First-principles data

Formula, Symmetry, Case, Method, Shear modulus G [GPa], Elastic modulus [GPa]
ZrScTe₄, P2/m, -, r²SCAN+D4, 14, 35
PdLaKO₃, C2/m, -, r2SCAN, 43, 109
kalicinite (potassium acid carbonate), -, -, r²SCAN+rVV10, 12, 31
SnAgEr, P6₃mc, -, r²SCAN+rVV10, 48, 122
stannite ZnCu₂SiTe₄, I4̄2m, -, r²SCAN+rVV10, 28, 73
FeTaSi, Pnma, treated as non-magnetic, r2SCAN, 139, 352
In₄Pd₁₇Se₄, I4/m, -, r2SCAN, 35, 95
iron cobaltite (Co₂FeO₄), Imma, -, r²SCAN+U, 75, 197